DFT results

We ran GGA-PBE on Ge3C [R3m] (at 4 GPa) and found that its cell parameter a is 3.601 Å, its lattice parameter c is 18.20 Å, its density is 5.604 g cm⁻³, its mean NN distance is 2.119 Å, its minimum first-shell distance around C is 1.991 Å and its longest C–neighbour distance in the first coordination sphere is 2.157 Å.

We ran GGA-PBEsol on NiCu3 intermetallic [R-3m] (-1% biaxial strain in the (0001) plane) and found that its cell parameter a is 2.470 Å, its lattice parameter c is 24.75 Å, its density is 9.496 g cm⁻³, its mean NN distance is 2.470 Å, its minimum first-shell distance around Ni is 2.470 Å and its longest Ni–neighbour distance in the first coordination sphere is 2.484 Å.